Calculated properties

copper (Cu) (Fm-3m), Ru impurity on the (111) surface, unreconstructed stepped (332) surface, 11.7 Å wide terraces, close-packed B steps with triangular microfacets, one first-layer Cu at the terrace center replaced by Ru every 7.6 Å parallel to the step
functional: RPBE on rescaled PBEsol geometries
remark: relaxed with another moment than this method's
magnetic moment of Ru: 0.0 μB

Ta2AlC (P63/mmc), ruthenium diffusion via vacancies, Al-site substitutional–vacancy pair, vacancy also on the Al site
functional: r2SCAN
magnetic moment of Ru (in the lowest state): 0.0 μB
relaxation volume (in the lowest state): 1.9 Å³
shortest Ru-Al distance (in the lowest state): 2.55 Å
shortest Ru-Ta distance (in the lowest state): 2.70 Å